1. Fe2Ge, film, in (110) orientation,, approximately 11 Å thick: r²SCAN calculated band gap 0.00 eV
2. Zn5Mg3S5Se3 (space group Pm), copper-for-zinc substitution (site 4 of 5), 1 of 10 replaced: BLYP (remark: doubtful: it includes the strain energy of another functional's geometry) substitution energy 1.76 eV
3. PtZrHfSe6 (space group P3m1), antimony-for-selenium substitution (site 6 of 6), 1 of 24 replaced: rVV10 density of states within about 0.4 eV of the Fermi energy 0.299 states/eV per atom
4. Ga9Pt2Ca3 (space group C2/m): r²SCAN density of states within about 0.4 eV of the Fermi energy 0.297 states/eV per atom
5. Au2Al (space group Cmc21), (010) surface, 4.4 Å film: HISS work function φ 4.60 eV
6. VMg3O4 (space group Pm-3m): LAK largest local magnetic moment (spin contribution) 2.583 μ_B
7. PbCuF6 (space group P-1), aluminum-for-copper substitution, 1 of 4 replaced: r²SCAN unit cell dimension a 5.116 Å, lattice constant b 5.141 Å, lattice parameter c 5.551 Å, ⟨d_NN⟩ (dopant site, 6-fold coordination) 1.818 Å, relative change in mean atomic volume 0.234 %
8. Ta3HfC4 (space group Cmmm), neutral tantalum vacancy defect (site 1 of 2), 32-atom supercell, referenced to the pure elements: r²SCAN defect formation energy 4.44 eV